Calculated properties

According to r2SCAN ΔSCF on HSE06 geometries, the mean line of the regular O atoms inside the amorphous InGa3Zn2O8 in a stack of amorphous InGa3Zn2O8 capped with amorphous HfO2 (remark: one small model of the interface) has an O 1s core-electron binding energy (CEBE) relative to Ev of amorphous InGa3Zn2O8, after one-point calibration to experiment of 528.84 eV.
At the r2SCAN+rVV10 level, the reaction O-SiMe2(NMe2)* + O3 → O-SiMe(NMe2)(CH2-OOOH)* (oxidant's insertion; following O-H* + SiMe2(NMe2)2 → O-SiMe2(NMe2)* + HNMe2; the grafted Si is bonded to one O of the surface) on α-cristobalite SiO2(101) surface with a single-silanol density of 4.9 nm⁻² (1.63 nm² cell) (remark: an electron probably moves on adsorption; the surface has already gained unpaired spins) shows a ZPE correction to the activation barrier, relative to the adsorbed state of -0.18 eV and a ZPE correction to the adsorption energy of the unreacted adsorbed state of 0.04 eV.